Computed values

rev-vdW-DF2 run on Aurivillius-phase BaBi2Nb2O9 finished: mean atomic volume = 13.7 A^3/atom
r2SCAN+SOC run on Hf3Ti3CoSeS in P-6, no. 174, biaxial ε_∥ = +1.6%, (0001) plane finished: mean atomic volume = 16.6 A^3/atom
r²SCAN run on Zr2V2C3 in R3m, no. 160 finished: mean atomic volume = 12.3 A^3/atom
CHGNet 0.3.0 (machine-learned potential) run on Ni4AuIn in C2/m, at 5 GPa finished: mean atomic volume = 13.2 A^3/atom
SevenNet-0 (machine-learned potential) run on In2Tl2Al3As7 in R3m finished: mean atomic volume = 27.7 A^3/atom
HSE06 run on HfScIr2 in P4_2/mmc, no. 131, uniaxially strained by +1.2% along [100] finished: mean atomic volume = 17.0 A^3/atom
HSE06 run on Fe6GaIn in P4/mmm (remark: doubtful: it relaxed to a cell whose proportions differ from the given one's by over 8%) finished: mean atomic volume = 13.8 A^3/atom
MACE-MPA-0 (machine-learned potential) run on HgGeO3 in R-3c, no. 167 finished: mean atomic volume = 11.4 A^3/atom
r2SCAN+rVV10 run on Ti2PtS6 in C2/m, no. 12, under 6 GPa pressure finished: mean atomic volume = 17.7 A^3/atom
GGA-PBEsol run on Cd4Sn2S3Te3 in P3m1, no. 156 finished: mean atomic volume = 24.5 A^3/atom
SevenNet-0 (machine-learned potential) run on ordered Ge0.5Si3.5C in R3m, no. 160 finished: mean atomic volume = 16.2 A^3/atom
r2SCAN+rVV10 run on Li3Ag2Cu in Amm2, no. 38 finished: mean atomic volume = 15.0 A^3/atom
TM run on Ga2YB2N5 in R3m finished: mean atomic volume = 10.3 A^3/atom
rev-vdW-DF2 run on Te2O2SeS in Pm, +2% biaxial strain in the (001) plane (remark: doubtful: it relaxed to a cell whose proportions differ from the given one's by over 8%) finished: mean atomic volume = 19.5 A^3/atom
PET-MAD-S 1.6 (machine-learned potential) run on HfTiRh6In4 in Amm2, no. 38, biaxial ε_∥ = +1%, (001) plane (remark: doubtful: it relaxed to a cell whose proportions differ from the given one's by over 8%) finished: mean atomic volume = 16.6 A^3/atom
GGA-PBEsol run on Pb3SnS4 in Cmmm, no. 65 finished: mean atomic volume = 25.2 A^3/atom